DFT results

| Crystal | System | Theory | d_avg(Al–host) for the Al adatom's bonds [angstrom] | Mean Al-host bond distance (Al in the surface layer) [angstrom] |
|---|---|---|---|---|
| clean Si(001)-2×1, with its top layer of As | reaction Al (adatom) + As (top layer) → Al (top layer) + As (adatom) (incorporation of an adatom), 2.36 nm² cell | r²SCAN+rVV10 | 2.73 | 2.54 |